First-principles data

formula & system & method & remark & result \\
\hline
amorphous sp²-bonded BN & reaction B-N + H2 → B-H + H-N of one molecule with one B-N bond, at one 1.48 Å bond picked for a low transition state, with the attacked B bonded to 3 N, and the leaving N to 3 B at angles of 102° and 143° to the bond & PBE0-D3(BJ) on r2SCAN+rVV10 geometries & the same calculation in r2SCAN+rVV10 missed its lab check on reaction energies; the glass is a bond-switching model; other bonds change too & reaction energy (from the free gas and the empty glass, negative if favourable) -1.77 eV \\
the reaction PF2* → PF* + F* on Al/Co-terminated CoAl(110) & - & optB88-vdW//rev-vdW-DF2 & not checked against measurements & reaction energy (each species adsorbed separately) -0.01 eV \\
CH3OH* dissociation to CH3O* + H* on Si-terminated RhSi(011), a MnP-type structure indexed with b < a < c & - & rev-vdW-DF2 & not checked against measurements & reaction energy (each species adsorbed separately) -0.74 eV \\
pristine Pt(111) & reaction MoCl5 → MoCl4* + Cl* at a full inhibitor layer of (dimethylamino)trimethylsilane (bound by SiMe3(NMe2) → SiC5H14N* + ½ H2; 1.8 per nm²), less one molecule per cell,, lateral cell area: 1.67 nm² & optB88-vdW//r2SCAN+rVV10 & not checked against measurements & reaction energy (from the separated reactants to the adsorbed products) -3.06 eV \\
rutile-structured SnO2 (110) surface without adsorbates & etch step HBr(g) → Br (on 1 Sn) + H (on 1 O) (HBr splitting its H-Br bond, starting over Sn and O), periodic slab with a lateral area of 1.29 nm² & RPBE//r2SCAN+rVV10 & not checked against measurements; sensitive to the slab's thickness & reaction energy (from the separated reactants to the product) -1.64 eV \\
the reaction cyclo[CH(O)CH2CH2CHCHCH2CH2CH]* → cyclo[CCH(O)CH2CH2CHCHCH2CH2]* + H* on Ir(111) & - & optB88-vdW//rev-vdW-DF2 & not checked against measurements & reaction energy (each species adsorbed separately) -0.41 eV \\
the reaction Al(C2H5)3* + RhF6* → Al(C2H5)3F* + RhF5* on Al/Rh-terminated RhAl(110) & - & rev-vdW-DF2 & this method puts whole depositions too far uphill; a bond is so stretched that an adsorbate may be little more than its pieces & reaction energy (each species adsorbed separately) -3.82 eV \\
loss of one N atom from adsorbed CH3N to the surface, forming CH3* and N*, on Si-terminated NbSi2(10-12) & - & r2SCAN+rVV10//rev-vdW-DF2 & not checked against measurements; the surface itself rearranges & reaction energy (each species adsorbed separately) -0.39 eV \\
the reaction TaI5* + AlCl3* → AlCl3I* + TaI4* on Al-terminated Al3Ta(110) & - & rev-vdW-DF2 & this method puts whole depositions too far uphill & reaction energy (each species adsorbed separately) -0.38 eV \\
surface reaction Ti(HI)NI_ads → TiNI_ads + HI_ads at the N/Ti-terminated (100) surface of TiN & - & RPBE//rev-vdW-DF2 & this method puts whole depositions too far uphill & reaction energy (each species adsorbed separately) 0.36 eV \\
clean AlAs (110) facet & reaction N (adatom) + As (top layer) → N (top layer) + As (adatom) (an adatom's exchange into the top layer), 1.36 nm² slab cell & RPBE//r2SCAN+rVV10 & not checked against measurements & reaction energy -1.26 eV; reaction energy (to the product, at the best site found) -1.38 eV \\
SiO2 (amorphous, F coverage 4.1 nm⁻²) & etch step (*O)2SiF2 + HF(g) + HF(g) → (*O)SiF3 + *OH + HF(g) (HF breaking the Si-O back bond, with a second HF as the proton's relay), site: Si, initial bonds: F 1.56 Å, F 1.58 Å, O 1.60 Å, O 1.61 Å, bond broken: 1.61 Å, cell area: 1.45 nm² & HSE06-D3(BJ)//r2SCAN+rVV10 with a ωB97M-V cluster correction & not checked against measurements; one patch of a glass that a learned potential made; one site of one small amorphous model; the surface is metastable, as it has a lower form & reaction energy (from the separated reactants to the separated products) -0.34 eV; reaction energy (from the separated reactants to the adsorbed products, before desorption) -0.80 eV; desorption energy of the gaseous product 0.46 eV \\
H/Si(001)-(2×1) with one subsurface P atom under the active site & reaction H* + H* → H2(g) (recombinative desorption) at neighbouring atoms of two dimers in one row (Si-H and Si-H), 2.36 nm² slab cell & HSE06-D3(BJ)//r2SCAN+rVV10 & not checked against measurements; its electronic state is in doubt & reaction energy (to the separated products) 1.27 eV; reaction energy (to the adsorbed products, before desorption) 1.20 eV \\
dissociation of adsorbed Mo((CH3)3CN)(N(CH3)2) into Mo(N(CH3)2)* and (CH3)3CN* on Mo(110) & - & optB88-vdW//rev-vdW-DF2 & this method puts whole depositions too far uphill & reaction energy (each species adsorbed separately) -0.13 eV \\
loss of one H atom from adsorbed CH3CH2I to the Ru(0001) surface, leaving CH2CH2I* and H*, at a CH3 precoverage of 5.9 per nm² & simulation cell of 1.02 nm² in the surface plane & rev-vdW-DF2 & not checked against measurements; an adsorbed state may be short-lived & reaction energy (each species adsorbed separately) 0.21 eV \\
splitting of chemisorbed CH2CH into adsorbed CH2C and a hydrogen adatom on Al-terminated θ-CuAl2(001) & - & optB88-vdW//rev-vdW-DF2 & not checked against measurements & reaction energy (each species adsorbed separately) 0.83 eV \\